Computed values

compound & symmetry & case & theory & Nb-site substitutional solution enthalpy of Ca [eV] & Nb-site substitutional solution enthalpy of Ca at solute saturation [eV] & relaxation volume of Ca on the Nb site [Å³] \\
\hline
niobium hemicarbide & P-3m1 & isolated Ca impurity & GGA-PBEsol & 2.84 & 2.84 & 5.5 \\